Simulation summary

[r²SCAN+SOC] W5HfN6 (P-31m, No. 162): near-Fermi-level density of states (DOS, window half-width ≈ 0.4 eV) = 0.415 states/eV per atom
[DFT-PBEsol] Ga10MoNb (R-3, No. 148): near-Fermi-level density of states (DOS, window half-width ≈ 0.4 eV) = 0.249 states/eV per atom
[DFT-PBEsol] VNb4ZrN6 (P3m1, No. 156), under 12 GPa: near-Fermi-level density of states (DOS, window half-width ≈ 0.4 eV) = 0.504 states/eV per atom
[DFT (LDA)] Mo3SnS4Se4 (Pmm2): near-Fermi-level density of states (DOS, window half-width ≈ 0.4 eV) = 0.239 states/eV per atom
[r²SCAN+SOC] Zr4Hf4C3N5 (Cm, No. 8), strained +3.6% in shear between [100] and [010]: near-Fermi-level density of states (DOS, window half-width ≈ 0.4 eV) = 0.248 states/eV per atom
[DFT-PBE] CuMnSb (I-4m2), +1% biaxial strain in the (100) plane (remark: doubtful: the average over energy may be far from the value at the Fermi level itself, and can even change the other way): near-Fermi-level density of states (DOS, window half-width ≈ 0.4 eV) = 0.367 states/eV per atom
[PW91] Ni7Co2Fe3 (P-4m2, No. 115), (001) in-plane biaxial strain of +1.2%: near-Fermi-level density of states (DOS, window half-width ≈ 0.4 eV) = 0.735 states/eV per atom, electron spin polarization in an energy window around EF = -54.15 %, maximum local spin moment = 2.871 μ_B
[PBE+D3(BJ)] WMo2VS8 (Pmm2), -0.75% biaxial strain in the (100) plane: near-Fermi-level density of states (DOS, window half-width ≈ 0.4 eV) = 0.244 states/eV per atom, strain energy = 1.111 meV/atom, mean in-plane normal stress in the tension-positive convention = -1.186 GPa
[DFT-PBEsol] ordered Si3.5Ge1.5C2 (R3m, No. 160): near-Fermi-level density of states (DOS, window half-width ≈ 0.4 eV) = 0.221 states/eV per atom
[DFT-PBEsol] NbSi3C2Ge2 (P3m1, No. 156): near-Fermi-level density of states (DOS, window half-width ≈ 0.4 eV) = 0.383 states/eV per atom
[DFT-r2SCAN] CoPt3Si8 (Cmmm), on the lattice of CoNi3Si8: near-Fermi-level density of states (DOS, window half-width ≈ 0.4 eV) = 0.106 states/eV per atom
[DFT-r2SCAN] Ti2Hf4CN5 (P-3m1, No. 164): near-Fermi-level density of states (DOS, window half-width ≈ 0.4 eV) = 0.274 states/eV per atom
[DFT-r2SCAN] GaB5P3As3 (P3m1, No. 156), under uniaxial strain of +1.5% in the [0001] direction, other dimensions fixed: near-Fermi-level density of states (DOS, window half-width ≈ 0.4 eV) = 0.164 states/eV per atom
[DFT-r2SCAN] Nb4S5Se3 (P3m1), +2% biaxial strain in the (0001) plane (remark: doubtful): near-Fermi-level density of states (DOS, window half-width ≈ 0.4 eV) = 0.690 states/eV per atom
[PBE+SOC] ordered Hf0.75Zr0.25N (P-1, No. 2), C2/m site ordering, fraction of unlike pairs = 42%: near-Fermi-level density of states (DOS, window half-width ≈ 0.4 eV) = 0.288 states/eV per atom
[DFT-PBEsol] Sb2S (Cmce), at 2 GPa: near-Fermi-level density of states (DOS, window half-width ≈ 0.4 eV) = 0.460 states/eV per atom